Simulation summary

rhombohedral ordered Sn3.5Si2.5C (R3m, #160) by SevenNet-l3i5 (machine-learned potential) (remark: doubtful: it relaxed to a cell whose proportions differ from the given one's by over 8%) => formation energy per atom 0.45 eV per atom
tetragonal MgAg2GeO4 (I-4, #82) by r2SCAN => formation energy per atom -1.48 eV per atom
cubic MnCd3Te4 (P-43m, #215) by PBEsol (remark: not the ground state) => formation energy per atom -0.26 eV per atom
rhombohedral LiYSSe (R3m, #160) by SevenNet-0+D3(BJ) (machine-learned potential) => formation energy per atom -1.88 eV per atom
GaTaO4 (C2/m) by HSE06 => formation energy per atom -2.54 eV per atom
monoclinic Cu3BiSe4 (C2/m, #12) by PET-OMAD-S (machine-learned potential) => formation energy per atom -0.12 eV per atom
3R-silver gallium oxide by PBEsol => formation energy per atom -1.30 eV per atom
monoclinic NiAg3In2 (P2/m, #10) by r2SCAN => formation energy per atom 0.02 eV per atom
orthorhombic ordered Ba0.5Sr0.5LaPt4 (Immm, #71) by PET-MAD-S 1.6 (machine-learned potential) => formation energy per atom -0.96 eV per atom
cubic ordered Ta0.75Nb0.25 (Fm-3m, #225) by PET-OMAD-S (machine-learned potential) => formation energy per atom 0.00 eV per atom
rhombohedral RaB2H6 (R3m, #160) by HSE06 (remark: doubtful: it includes the strain energy of another functional's geometry) => formation energy per atom -0.40 eV per atom
orthorhombic Mg3S2Se (Immm, #71) by r²SCAN+D3(BJ) => formation energy per atom -1.67 eV per atom
Hf4AuSnN2 (P-6m2) by r²SCAN+rVV10 => formation energy per atom -1.21 eV per atom
CGe3 (P-4m2) by LAK => formation energy per atom 0.58 eV per atom
MgScNi4 (F-43m) by PBEsol => formation energy per atom -0.43 eV per atom
rhombohedral ordered CdS0.25Se0.75 (R3m, #160) by PBEsol => formation energy per atom -0.58 eV per atom